First-principles data

Task: estimate the r²SCAN on r²SCAN+rVV10 geometries result for a surface Ru atom (bonded to 9 Ru, and to C and Hf of the adsorbate; 0.1 Å above the adsorbate-free surface's top heavy atom) beside intact adsorbed HfCp2Cl2 on bare Ru(0001) (coverage 0.99 per nm²) (remark: partly dissociated, with a bond stretched by over 18%).
Answer: Q_Bader of Ru (ground state) 0.02 e and Bader charge on core-ionised Ru, counting the hole's positive charge -0.26 e